DFT results

1. NiTeO4 (P-42_1m): r2SCAN+U G 87 GPa, Young's modulus E 225 GPa
2. MnGaAs2 (I-42d): DFT (r2SCAN) G 11 GPa, Young's modulus E 32 GPa